Within LAK on r²SCAN geometries, a Ga atom (neighbours O at 1.81, 1.81, 1.82 and 1.96 Å; nearest metal Ga at 3.10 Å; 3.5 Å from the defect) at an O vacancy with one H 3.0 Å away (charge 0; as H on metal; the missing O was bonded to 3 Ga; the metals nearest to the vacant site are Ga at 1.6 Å, Ga at 1.8 Å, Ga at 2.2 Å, Ga at 3.5 Å and Ga at 3.5 Å) in amorphous indium gallium oxide with an atomic In:Ga ratio of 1:5 (remark: not checked against measurements; a learned potential made the glass; the isotropic part lacks core polarization; this form is never the stable one in HSE06) is found to have an a_iso for ⁶⁹Ga of 51.6 MHz, a smallest-magnitude principal value of the ⁶⁹Ga hyperfine tensor of 47.3 MHz, an intermediate-magnitude principal value of the ⁶⁹Ga hyperfine tensor of 47.6 MHz and a principal ⁶⁹Ga HFCC (largest in magnitude) of 60.1 MHz.

A Ga atom (neighbours O at 1.81, 1.86, 1.87 and 1.88 Å; nearest metal Zn at 3.00 Å; 4.55 Å from the defect) at an O vacancy (charge +1; the missing O was bonded to 2 In and 1 Zn; nearest metals In at 2.1 Å, Zn at 2.4 Å, Zn at 2.8 Å, Zn at 3.7 Å and Ga at 4.0 Å) in InGaZnO4 in a low-density amorphous state at 4.75 g/cm³ was studied in HSE06 on r²SCAN geometries (remark: not checked against measurements; a learned potential made the glass; this method's Ga and In couplings were 30 to 70% too small in two measured radicals; the isotropic part lacks core polarization; this form is never the stable one in HSE06), where its a_iso for ⁶⁹Ga equals 80.1 MHz, its smallest-magnitude principal value of the ⁶⁹Ga hyperfine tensor equals 75.5 MHz, its intermediate-magnitude principal value of the ⁶⁹Ga hyperfine tensor equals 75.9 MHz and its principal ⁶⁹Ga HFCC (largest in magnitude) equals 88.9 MHz.

Within r2SCAN, the metal with the most spin at an O vacancy (charge +1) in non-crystalline In–Ga–Zn oxide with [In]:[Ga]:[Zn] = 1:4:1 (remark: not checked against measurements; a learned potential made the glass; this method's Ga and In couplings were 30 to 70% too small in two measured radicals; the isotropic part lacks core polarization; such forms are almost never the stable ones; some sites may ionize in a larger cell) is found to have a site-averaged isotropic hyperfine coupling constant of ⁶⁹Ga over 26 sites where that is Ga of 1962 MHz, a min. A_iso(⁶⁹Ga) of 26 sites where that is Ga of 929 MHz, an isotropic ⁶⁹Ga hyperfine coupling, highest of 26 sites where that is Ga of 3405 MHz, a 1σ scatter of the gallium-69 isotropic hyperfine interaction over 26 sites where that metal is Ga of 708 MHz and an isotropic ⁶⁹Ga hyperfine coupling (mean over the 7 sites where it's bonded to 4 O) of 2303 MHz.

Within r2SCAN, a Ga atom (neighbours O at 1.89, 1.90, 1.92, 2.04 and 2.08 Å; nearest metal Ga at 2.88 Å; 5.21 Å from the defect) at an O vacancy holding one H (charge 0; as H on metal; the missing O was bonded to 1 In and 2 Ga; nearest metals Ga at 1.7 Å, In at 2.2 Å, Ga at 2.8 Å, Ga at 2.8 Å and Ga at 3.3 Å) in non-crystalline In–Ga–Zn oxide with [In]:[Ga]:[Zn] = 1:3:2 (remark: not checked against measurements; a learned potential made the glass; this method's Ga and In couplings were 30 to 70% too small in two measured radicals; the isotropic part lacks core polarization; this form is never the stable one in HSE06) is found to have an a_iso for ⁶⁹Ga of 65.2 MHz, a smallest-magnitude principal value of the ⁶⁹Ga hyperfine tensor of 56.8 MHz, an intermediate-magnitude principal value of the ⁶⁹Ga hyperfine tensor of 58.4 MHz and a principal ⁶⁹Ga HFCC (largest in magnitude) of 80.3 MHz.

A Ga atom (neighbours O at 1.83, 1.83, 1.85 and 1.86 Å; nearest metal Ga at 3.01 Å; 4.53 Å from the defect) at an O vacancy holding one H (charge 0; as H on metal; the missing O was bonded to 3 Ga; nearest metals Ga at 1.6 Å, Ga at 1.7 Å, Ga at 2.3 Å, Ga at 3.3 Å and Ga at 3.4 Å) in amorphous gallium zinc oxide with an atomic Ga:Zn ratio of 5:1 was studied in LAK on r²SCAN geometries (remark: not checked against measurements; a learned potential made the glass; the isotropic part lacks core polarization; this form is never the stable one in HSE06), where its a_iso for ⁶⁹Ga equals 34.0 MHz, its smallest-magnitude principal value of the ⁶⁹Ga hyperfine tensor equals 32.5 MHz, its intermediate-magnitude principal value of the ⁶⁹Ga hyperfine tensor equals 32.6 MHz and its principal ⁶⁹Ga HFCC (largest in magnitude) equals 36.9 MHz.

Within r2SCAN, a Ga atom (neighbours O at 1.84, 1.89 and 1.95 Å; nearest metal In at 2.97 Å; 1.75 Å from the defect) with the most spin in its sphere at an O vacancy with one H 2.0 Å away (charge 0; as H on metal; the missing O was bonded to 1 In, 1 Ga and 1 Zn; the metals nearest to the vacant site are Ga at 1.7 Å, In at 2.3 Å, Zn at 2.6 Å, Zn at 2.9 Å and Ga at 3.4 Å) in non-crystalline In–Ga–Zn oxide with [In]:[Ga]:[Zn] = 2:1:1 (remark: not checked against measurements; a learned potential made the glass; this method's Ga and In couplings were 30 to 70% too small in two measured radicals; the isotropic part lacks core polarization; this form is never the stable one in HSE06) is found to have an a_iso for ⁶⁹Ga of 2540 MHz, a smallest-magnitude principal value of the ⁶⁹Ga hyperfine tensor of 2465 MHz, an intermediate-magnitude principal value of the ⁶⁹Ga hyperfine tensor of 2467 MHz and a principal ⁶⁹Ga HFCC (largest in magnitude) of 2689 MHz.

A Ga atom (neighbours O at 1.82, 1.85 and 1.86 Å; nearest metal Ga at 3.04 Å; 1.89 Å from the defect) with the most spin in its sphere at an O vacancy with one H 2.2 Å away (charge 0; as H on metal; the missing O was bonded to 2 Ga and 1 Zn; the metals nearest to the vacant site are Ga at 1.9 Å, Zn at 2.5 Å, Ga at 2.7 Å, Zn at 3.1 Å and Zn at 3.2 Å) in amorphous In-Ga-Zn oxide (In:Ga:Zn = 1:1:2) was studied in HSE06 on r²SCAN geometries (remark: not checked against measurements; a learned potential made the glass; this method's Ga and In couplings were 30 to 70% too small in two measured radicals; the isotropic part lacks core polarization; this form is never the stable one in HSE06), where its a_iso for ⁶⁹Ga equals 2113 MHz, its smallest-magnitude principal value of the ⁶⁹Ga hyperfine tensor equals 2036 MHz, its intermediate-magnitude principal value of the ⁶⁹Ga hyperfine tensor equals 2038 MHz and its principal ⁶⁹Ga HFCC (largest in magnitude) equals 2266 MHz.